Simulation summary

Within SOGGA, rhombohedral Ti$_{2}$B (space group R$\bar{3}$m, No. 166) (remark: without LO-TO splitting) is found to have a highest phonon wavenumber at q = 0 (without LO–TO splitting) of 567 cm-1.
Within SevenNet-l3i5 (machine-learned potential), orthorhombic Ti$_{3}$MoC$_{3}$N (space group Amm2, No. 38) (remark: without LO-TO splitting) is found to have a highest phonon wavenumber at q = 0 (without LO–TO splitting) of 731 cm-1.
orthorhombic Ga$_{5}$P$_{4}$As (space group Imm2, No. 44) was studied in r²SCAN (remark: without LO-TO splitting), where its highest phonon wavenumber at q = 0 (without LO–TO splitting) equals 387 cm-1.
Within PBEsol, rhombohedral Cd$_{5}$S$_{2}$Se$_{2}$Te (space group R3m, No. 160) (remark: without LO-TO splitting) is found to have a highest phonon wavenumber at q = 0 (without LO–TO splitting) of 282 cm-1.
Within PET-OMat-S (machine-learned potential), monoclinic Cd$_{2}$Ge$_{2}$AsP$_{2}$Sb (space group C2, No. 5) (remark: without LO-TO splitting) is found to have a highest phonon wavenumber at q = 0 (without LO–TO splitting) of 319 cm-1.
inverse Heusler Fe$_{2}$CoSi (space group F$\bar{4}$3m, No. 216) (+1.5% biaxial strain in the (001) plane, other dimensions held) was studied in HSE06 (remark: doubtful: the run may have ended in a false, metastable or unconverged electronic or spin state; without LO-TO splitting), where its highest phonon wavenumber at q = 0 (without LO–TO splitting) equals 328 cm-1.
orthorhombic MoTaW$_{4}$ (space group Cmmm, No. 65) was studied in EAM (force field) (remark: without LO-TO splitting), where its highest phonon wavenumber at q = 0 (without LO–TO splitting) equals 237 cm-1.
Hf2CrMn3 (space group R-3m) (+1.5% uniaxial strain along [1-100], other dimensions held) was studied in PBEsol (remark: without LO-TO splitting), where its highest phonon wavenumber at q = 0 (without LO–TO splitting) equals 341 cm-1.
Within PBEsol, monoclinic ZrMoSi$_{2}$ (space group P2$_{1}$/m, No. 11) (remark: without LO-TO splitting) is found to have a highest phonon wavenumber at q = 0 (without LO–TO splitting) of 438 cm-1.
rhombohedral Na$_{2}$SnTeO$_{6}$ (space group R3, No. 146) was studied in PBEsol (remark: without LO-TO splitting), where its highest phonon wavenumber at q = 0 (without LO–TO splitting) equals 651 cm-1.
Within PBEsol, trigonal HfRu$_{4}$VN$_{6}$ (space group P3m1, No. 156) (remark: without LO-TO splitting) is found to have a highest phonon wavenumber at q = 0 (without LO–TO splitting) of 637 cm-1.
Cd2HgS2Te (space group Imm2) was studied in HISS (remark: without LO-TO splitting), where its highest phonon wavenumber at q = 0 (without LO–TO splitting) equals 283 cm-1.
TiMoInC (space group P63mc) was studied in PBEsol (remark: without LO-TO splitting), where its highest phonon wavenumber at q = 0 (without LO–TO splitting) equals 679 cm-1.
A15 Nb$_{3}$Pt (space group Pm$\bar{3}$n, No. 223) was studied in PET-OMAD-S (machine-learned potential) (remark: without LO-TO splitting), where its highest phonon wavenumber at q = 0 (without LO–TO splitting) equals 268 cm-1.
rhombohedral MgCd$_{4}$S$_{2}$Te$_{3}$ (space group R3m, No. 160) was studied in r²SCAN (remark: without LO-TO splitting), where its highest phonon wavenumber at q = 0 (without LO–TO splitting) equals 363 cm-1.
rhombohedral SnSTe (space group R$\bar{3}$m, No. 166) (on the lattice of TiSTe) was studied in r2SCAN+D3(BJ) (remark: without LO-TO splitting), where its highest phonon wavenumber at q = 0 (without LO–TO splitting) equals 351 cm-1.